Simulation summary

- amorphous gallium zinc oxide with an atomic Ga:Zn ratio of 1:5, Zn atom (bonded to 4 O; 2.86 Å from the defect) at an O vacancy holding two H (charge 0; as two H on metals; the missing O was bonded to 1 Ga and 3 Zn; nearest metals Ga at 1.6 Å, Zn at 2.1 Å, Zn at 2.2 Å, Zn at 3.0 Å and Zn at 3.5 Å): HSE06 on r2SCAN geometries (remark: such values missed their lab check; a learned potential made the glass; includes a lasting rearrangement of the glass) ⁶⁷Zn quadrupole coupling C_Q (eQV_zz/h) 17.9 MHz